Compound & Space group & System & Method & Remark & Result \\
\hline
NH2/NH-terminated a-Si3N4 (4.3 NH2 nm⁻², 4.3 NH nm⁻²) & - & C atom (bonded to 3 H and N; one of 8 alike) of intact adsorbed Sn(NMe2)4, surface coverage 0.86 nm⁻² & HSE06 ΔSCF on r2SCAN+rVV10 geometries & not checked against measurements; one small patch, and a learned potential made the glass; the surface is metastable, as it has a lower form; partly dissociated, with a bond stretched by over 18%; a bond of the surface opens & core-level C 1s binding-energy shift (relative to C bonded to 3 H and N in gaseous Sn(NMe2)4) -0.85 eV \\
the reaction CH2N* → CH2* + N* on Ru(10-15) & - & - & rev-vdW-DF2 & not checked against measurements & reaction energy (each species adsorbed separately) -0.33 eV \\
AlAs & F-43m & substitutional Bi on the As site at the (111) intrinsic stacking fault, charge state 0 & r2SCAN meta-GGA & not checked against measurements & segregation energy (on the site nearest the fault plane, negative if bound) -0.025 eV; change in the fault energy per 1% of sites (estimated for a dilute random solution) 0.0 mJ/m² \\
MoOBr2(a) → MoBr2(a) + O(a) on the Mo(110) facet & - & - & harmonic transition-state theory on RPBE//rev-vdW-DF2 & the saddle has no imaginary mode on a rigid slab; the barrier may be too low, as DFT didn't follow the whole path & log10 of the forward rate constant in s⁻¹ (200 °C) 12.3; log10 of the forward rate constant in s⁻¹ (300 °C) 12.3; log10 of the forward rate constant in s⁻¹ (400 °C) 12.3; log10 of the backward rate constant in s⁻¹ (300 °C, per site at unit coverages) 4.1 \\
reactant complex of the gas-phase protolysis MoH2Cp2 + HCOOH → MoH2(HCOO)Cp + CpH & - & multiplicity = 1 & ωB97X-D3(BJ) & - & H-C distance (bond that the reaction forms) 2.73 Å; H-C Mayer bond order (bond that the reaction forms) 0.00 \\
clean RuAl(110) & - & surface Ru atom (bonded to 6 Al and 4 Ru, and to O of the adsorbate; level with the adsorbate-free surface's top heavy atom) beside intact adsorbed MoOCl4, surface coverage 1.00 nm⁻² & r2SCAN ΔSCF on r2SCAN+rVV10 geometries & its lab check passed, but had no case like this; at best metastable, as a reacted form is lower & core-level Ru 3d5/2 binding-energy shift (relative to the substrate's own line) -0.14 eV; initial-state part of the Ru 3d5/2 shift (relative to the substrate's own line) 0.00 eV; final-state (screening) part of the Ru 3d5/2 shift (relative to the substrate's own line) -0.14 eV \\
α-Al2O3 & R-3c & iridium-for-aluminum substitution, spin state with total moment 3 μB for defect charge +3 and 2 μB for defect charge +2 & HSE06 + one-dimensional multiphonon theory & the repulsion is overstated; such values missed their lab check badly, and real capture can be far faster & direct multiphonon capture cross-section at 300 K (hole capture at charge +2) 2.7e-23 cm²; direct multiphonon capture cross-section at 450 K (hole capture at charge +2) 2.8e-22 cm²; direct multiphonon capture coefficient at 300 K (hole capture at charge +2) 2.1e-16 cm³/s; activation energy of the capture cross-section near 300 K (hole capture at charge +2) 0.15 eV \\
O vacancy near the interface of SiO2 on Si0.75Ge0.25(001) at the in-plane lattice constant of Si & - & layer: amorphous SiO2, distance from interface 1: 1.8 Å, bonded atoms: 2 Si & r2SCAN meta-GGA & one site in one model; shallow levels aren't counted & stable charge across the gap of Si0.75Ge0.25 0.00 e \\
low-density a-InGaZnO4 (ρ = 5.53 g/cm³) & - & 96 O atoms, no defects, quench #6 & r2SCAN meta-GGA & such values missed their lab check; a learned potential made the glass & mean size of the quadrupole coupling C_Q of ¹⁷O (over all) 4.01 MHz; mean size of the quadrupole coupling C_Q of ¹⁷O (over the 56 bonded to 3 metals) 4.96 MHz; mean size of the quadrupole coupling C_Q of ¹⁷O (over the 39 bonded to 4 metals) 2.62 MHz \\
beta-Ga2O3 & C2/m & N on O's site, on the O site with 3 Ga neighbours at a mean 1.87 Å, net spin 1 μB at charge 0 and 0 μB at charge -1, in a metastable form at charge -1 & r2SCAN meta-GGA & such energies were too low in their lab check & vertical photoionization energy (electron release from charge -1) 1.87 eV \\
NaPd3O4 & Pm-3n & r2SCAN-relaxed structure & PBEsol + Boltzmann transport with a constant mean free path & not checked against measurements & transverse orbital magnetoresistance Δρ/ρ (averaged over three axes, with field times mean free path at 100 T nm) 1.4 %; transverse orbital magnetoresistance Δρ/ρ (averaged over three axes, with field times mean free path at 1000 T nm) 37 %; longitudinal orbital magnetoresistance Δρ/ρ (averaged over three axes, with field times mean free path at 100 T nm) 0.49 %; longitudinal orbital magnetoresistance Δρ/ρ (averaged over three axes, with field times mean free path at 1000 T nm) 5.4 % \\
gas-phase reaction CH3CH2SH + cyclo[OSiH2OSiH2OSiH2OSiH2] → CH3CH2SSiH2OSiH2OSiH2OSiH2OH & - & second reactant: a molecular model of a siloxane ring of four Si; surface modeled: silica & ωB97X-D3(BJ) & - & reaction entropy at 298 K and 1 bar -162.7 J/(mol K); zero-point contribution to the reaction enthalpy 8.3 kJ/mol \\
hexagonal La2O3 & - & scandium-for-lanthanum substitution, global-minimum configuration found for each charge state & r2SCAN meta-GGA & not checked against measurements & relaxation volume (charge 0) -5.6 Å³; slope of the formation energy with tensile biaxial strain in the (001) plane (charge 0) 126 meV/%; slope of the formation energy with tensile strain under uniaxial stress along [100] (charge 0) 24 meV/% \\
gaseous TeCl(OiPr) & - & name: chloro(isopropoxo)tellurium & B2GP-PLYP-D3(BJ)//ωB97X-D3(BJ) & not checked against measurements & vertical ionization energy 8.28 eV; vertical electron affinity 0.35 eV; adiabatic electron affinity 1.95 eV; anion vertical detachment energy 3.21 eV \\
a-In-Ga-O (cation ratio In:Ga = 1:5) & - & O atom (neighbours Ga at 1.90 Å (which has 4 O), Ga at 1.93 Å (4 O), Ga at 1.98 Å (4 O); 3.88 Å from the defect) at an O vacancy (charge +2; the missing O was bonded to 3 Ga; nearest metals Ga at 2.0 Å, Ga at 2.1 Å, Ga at 2.5 Å, In at 3.0 Å and Ga at 3.3 Å) & r2SCAN ΔSCF & not checked against measurements; a learned potential made the glass; without the cell's charged background, about 0.2 eV higher per unit of positive charge & core-level O 1s binding-energy shift (relative to its element's mean in the defect-free film) 0.68 eV \\
B4 ZnO & - & nitrogen-for-oxygen substitution, spin state with total moment 2 μB for defect charge +1 and 1 μB for defect charge 0 & r2SCAN meta-GGA & one charge is never the lowest (negative U); one charge would lose its carrier to a band; this method missed its lab check & transition level above valence band (+1/0) -0.10 eV; transition level below conduction band (+1/0) 1.36 eV \\